Simulation summary

wurtzite aluminium nitride (P63mc), Na_Al, charge +1, spin 3/2, about C3v symmetry, nucleus: Na with 4 N at 2.19 to 2.22 Å, part of the defect, 2.19 Å from the atom with the most spin by DD-PBE0 on HSE06 geometries (remark: the isotropic part lacks core polarization) => a_iso(²³Na) -20.2 MHz, ²³Na dipolar hyperfine coupling T (A∥ = a_iso + 2T) -2.57 MHz
periclase (magnesium monoxide), Na_Mg, charge 0, spin 1/2, about Cs symmetry, nucleus: Na with 6 O at 2.17 to 2.23 Å, part of the defect, 2.23 Å from the atom with the most spin by DD-PBE0 on HSE06 geometries (remark: HSE06, which gave the structure, may spread the hole too far; its structure isn't quite that of the measured centre; the isotropic part lacks core polarization) => a_iso(²³Na) -17.3 MHz, ²³Na dipolar hyperfine coupling T (A∥ = a_iso + 2T) 4.73 MHz